Simulation summary

1. yttrium scandium aluminium garnet in Ia-3d, No. 230: r2SCAN mean on site force constant (Y) 213 N/m, mean on site force constant (Sc) 291 N/m, mean on site force constant (Al) 432 N/m, mean on site force constant (O) 229 N/m